PBEsol on HSE06 geometries gives Al on Si's site next to B on C's site in 4H-SiC (P63mc) (4H polytype, charge -1, spin 1/2, on the hexagonal site of Si and the quasi-cubic site of C, about Cs symmetry, nucleus: C with 4 Si at 1.88 to 1.90 Å, 2.99 Å from the atom with the most spin) a ¹³C Fermi contact term a of 11.2 MHz, an axial component b of the carbon-13 hyperfine tensor (A∥ = a + 2b) of 4.13 MHz and a Voronoi atomic spin population ρ of 0.040 electrons.
optB86b-vdW predicts that an antiparallel bilayer of CdI2-type ZnBr2 on SnSe2 midway between AbC AcB and AbC BaC stacking (stacking notation starts at the bottom, capitals mark anions, common in-plane lattice imposed on the layers) (remark: not checked against measurements; sensitive to the choice of valence shells) has a total energy relative to the AbC AcB stacking of 14.96 meV per unit cell and a d_int (distance between the layers' facing atomic planes) of 3.300 Å.
DFT (LDA) predicts that a bilayer of MoSSe (Se-Mo-S from the bottom) on MoSSe (S-Mo-Se from the bottom) sliding from AbA BcB to AbA CaC stacking (under a vertical pressure of 1 GPa, sites lettered from the bottom, anions in capitals) (remark: not checked against measurements) has a monolayer 2D elastic constant C11 of 135.2 N/m and a monolayer 2D elastic constant C12 of 29.4 N/m.
PBEsol on HSE06 geometries predicts that the model's 2 O atoms bonded to two Al in the amorphous Al2O3 in a stack of o-HfO2(100) on a-Al2O3 (remark: atoms' shifts narrowly missed their lab check; one small model of the interface) has a site-averaged O 1s XPS binding energy shift from the mean peak position inside the amorphous Al2O3 (initial-state approximation) of -0.98 eV, a lowest initial-state shift ΔEB of the O 1s level relative to its mean in the interior of the amorphous Al2O3 of -1.06 eV and a highest initial-state O 1s binding energy shift with respect to the average inside the a-Al2O3 of -0.90 eV.
PBEsol on r2SCAN geometries gives Al on Hf's site in HfC (Fm-3m) (rich limits set by the pure elements or spontaneous vacancies, ignoring other compounds) (remark: not checked against measurements) a dissolution energy of Al from bulk Al (Hf-rich) of 3.24 eV and a dissolution energy of Al from bulk Al (C-rich) of 2.02 eV.
G0W0@ωB97X-D3(BJ)//ωB97X-D3(BJ) predicts that gaseous Fe(NO) (name: nitrosyliron) (remark: not checked against measurements; a ground state's spin is unsure; spin-contaminated) has a BE of occupied level 13 (levels counted from the highest, degeneracies grouped) of 22.8 eV, a BE of occupied level 14 (levels counted from the highest, degeneracies grouped) of 34.9 eV and a BE of occupied level 15 (levels counted from the highest, degeneracies grouped) of 36.1 eV.
harmonic transition-state theory on optB88-vdW//rev-vdW-DF2 gives CH3OH* → CH3O* + H* on Cp-precovered Rh(211) (1.7 Cp/nm²) (supercell area of 1.78 nm²) (remark: the same calculation in rev-vdW-DF2 missed its lab check on clean surfaces' barriers; the search may have missed a lower arrangement of the layer) a base-10 logarithm of the forward reaction rate constant in s⁻¹ at 200 °C of 8.3, a base-10 logarithm of the forward reaction rate constant in s⁻¹ at 300 °C of 9.1, a base-10 logarithm of the forward reaction rate constant in s⁻¹ at 400 °C of 9.7 and a base-10 logarithm of the per-site reverse rate constant in s⁻¹ at 300 °C and unit coverages of 3.3.
CCSD(T)//ωB97X-D3(BJ) predicts that RhCl(PF3) + H2S → RhH(SH)Cl(PF3) (gas phase, oxidative addition) (remark: the same calculation in ωB97M-V missed its lab check on activation energies; part of the path wasn't followed, so the barrier may be higher; its basis overbinds saddles with such heavy atoms, so the barrier is probably too low) has a ΔH‡(298 K) from separated reactants on the singlet surface of -117.0 kJ/mol.
BEEF-vdW on rev-vdW-DF2 geometries gives an ordered monolayer of the amine C10H6F17N (R-NH2 → RNH2*, R = 1H,1H,2H,2H-perfluorodecyl) on bare WC(0001), ending in W (3.42 molecules/nm², 1 per cell) (remark: not checked against measurements) a per-molecule reaction energy ΔEr (from the uncoated surface and gaseous reactant, ΔEr < 0 favorable) of -1.89 eV and a substrate work function before coating of 5.10 eV.
ωB97M-V//r2SCAN+rVV10 predicts that the etch reaction SnF4(s) + 4 CH3OH(g) → Sn(OCH3)4(g) + 4 HF(g) of bulk crystalline SnF4 (I4/mmm) (remark: only r2SCAN+rVV10 has a lab check's verdict) has a net reaction energy per atom removed of 3.14 eV.
DD-PBE0 on HSE06 geometries predicts that a cadmium-on-gallium substitution adjacent to an oxygen-on-phosphorus substitution in zinc-blende gallium monophosphide (charge -1, spin 1/2, about C3v symmetry, nucleus: Ga with 4 P at 2.36 to 2.37 Å, 7.9 Å from the atom with the most spin, mean of 6 alike) (remark: this charge is never the stable one; probably depends on the cell's size) has a Voronoi atomic spin population ρ of 0.006 electrons.
ωB97X-D3(BJ) predicts that the reaction of WOCl2I2 with HI to form WOClI3 and HCl in the gas phase has a newly formed W–I bond distance in product 1 of 2.63 Å, a Mayer's bond order for the new tungsten-iodine bond in the first-listed product of 1.11, a Hirshfeld stockholder charge on the first product's tungsten atom of 0.53 e, a new H–Cl bond length in the second product of 1.28 Å and a Mayer bond order of the new H-Cl bond in the second product of 0.99.
PBEsol on HSE06 geometries predicts that Re on Si's site in beta-Si3N4 (P63/m) (charge +2, spin 1/2, about Cs symmetry, nucleus: Si with 4 N at 1.70 to 1.80 Å, 3.09 Å from the atom with the most spin, mean of 2 alike) (remark: the isotropic part lacks core polarization) has a Fermi-contact hyperfine coupling a for silicon-29 of -27.7 MHz and a ²⁹Si anisotropic HFCC A_aniso (A∥ = A_iso + 2A_aniso) of -1.87 MHz.
DFT-HSE06 gives an indium-on-hafnium substitution adjacent to copper at an interstitial site in monoclinic hafnium(IV) oxide (P21/c, monoclinic) (charge -1, spin 1/2, about C1 symmetry, nucleus: In with 7 O at 2.16 to 2.34 Å and 1 Cu at 2.58 Å, part of the defect, 2.58 Å from the atom with the most spin) (remark: this charge is never the stable one; the isotropic part lacks core polarization) a principal ¹¹⁵In hyperfine coupling constant of smallest magnitude of 16.9 MHz, an A(¹¹⁵In) principal value (second largest in magnitude) of 18.2 MHz and a largest-magnitude principal value of the ¹¹⁵In hyperfine tensor of 18.8 MHz.
transition-state theory on r2SCAN+rVV10 predicts that a single Al adatom at a B step (with a triangular microfacet), with Cu in every second site of its edge, of Al(111) (remark: this method missed its lab check on barriers; the added element's arrangement is assumed) has a Γ_hop per path for step descent at 25 °C of 1.5e+08 s⁻¹, a Γ_hop per path for step descent at 100 °C of 1.1e+09 s⁻¹, a Γ_hop per path for step descent at 250 °C of 1.1e+10 s⁻¹ and a Γ_hop per path for step descent at 400 °C of 3.9e+10 s⁻¹.
ωB97M-V//ωB97X-D3(BJ) gives the homogeneous gas reaction in which Al(CH3)2Cl and SiH2I2 swap ligands to yield Al(CH3)2I and SiH2ClI (remark: not checked against measurements) a ΔHr(T = 298 K) of -1.0 kJ/mol, a Gibbs free energy of reaction at 100 °C and 1 bar of -3.3 kJ/mol, a Gibbs free energy of reaction at 200 °C and 1 bar of -4.0 kJ/mol, a Gibbs free energy of reaction at 300 °C and 1 bar of -4.7 kJ/mol and a Gibbs free energy of reaction at 400 °C and 1 bar of -5.4 kJ/mol.